Simulation summary

[Tersoff (force field)] SiC (P63mc, #186), +1.6% biaxial strain in (0001), no Poisson relaxation: elastic strain energy = 9.609 meV/atom, average of the two in-plane principal stresses (tension taken as positive) = 9.206 GPa